## CaBi₂O₄ (space group Fdd2)
HSE06 hybrid DFT results
calculated minimum vertical band gap: 2.255 eV

## AgAuTa2S6 (space group C2/m)
MACE-MPA-0 (machine-learned potential) results
isotropic aggregate VS: 1.922 km/s
θD^el: 240.8 K

## NaMnCl3 (space group R-3)
rSCAN results
largest on-site spin moment: 4.516 μ_B

## RuRh₃(1 1 0) (space group P4/mmm), 5.7 Å thick film
SCAN+rVV10 results
workfunction: 5.02 eV

## K₂H₂AlOF₅ (space group Cmcm), Co dopant on an Al site, on 1 of 4 sublattice sites
SCAN+rVV10 results
remark: doubtful: it includes the strain energy of another functional's geometry
substitutional energy: 7.04 eV

## MnFeSi₂(1 0 0) (space group P2₁), 4.4 Å thick film
GGA-PBEsol results
near-Fermi-level density of states (DOS, window half-width ≈ 0.2 eV): 0.914 states/eV per atom
near-EF spin polarization: -42.26 %
largest on-site spin moment: 2.607 μ_B

## CaZn₂Al₂(1 1 0) (space group P4/nmm), 8.3 Å thick film
r²SCAN+D3(BJ) results
calculated bandgap: 0.00 eV

## Zr3TiVGe3 (space group P-31m)
r2SCAN meta-GGA results
a-axis lattice constant: 7.828 Å
lattice parameter c: 5.321 Å

## Ca2MgPt4Al3 (space group P-4m2), Zn substituting for Mg, 1 in 4
r²SCAN+D3(BJ)-ATM+SOC results
substitutional energy: 0.13 eV

## La₅AgIn₄(1 1 0) (space group P4/mmm), 10.4 Å thick film
r²SCAN+SOC results
near-Fermi-level density of states (DOS, window half-width ≈ 0.2 eV): 0.859 states/eV per atom

## tantalum(III) nitride (TaN) (space group I4₁md), S dopant on a N site, on 1 of 18 sublattice sites
r2SCAN meta-GGA results
a-axis lattice constant: 2.924 Å
lattice parameter c: 10.32 Å
average bond length at the dopant site (6 nearest neighbors): 2.346 Å
relative change in volume per atom: 2.387 %

## CaSn₂Bi₂(0001) (space group R3̄m), 8.9 Å thick film
HSE06 hybrid DFT results
remark: doubtful: it includes the strain energy of another functional's geometry
surface energy σ: 0.23 J/m²

## gallium(II) oxide (GaO) (space group Imm2), (1 1 0) facet, 5.8 Å thick film
HSEsol results
calculated bandgap: 0.00 eV

## HfZr₃Bi₄ (space group Pmmn), Mg dopant on a Bi site (site 1 of 3), on 1 of 16 sublattice sites
HSE06 hybrid DFT results
substitutional energy: 1.05 eV

## CdZnHg2STe3 (space group Amm2)
BEEF-vdW results
volume per atom: 33.2 Å^3/atom

## Li₄Ba₂SrCaP₄ (space group C2/m)
SevenNet-0 (machine-learned potential) results
ΔEf: -0.97 eV per atom